Computed values

The (101) surface of PdPt3 [I4/mmm] was studied in r2SCAN, where its workfunction equals 5.17 eV.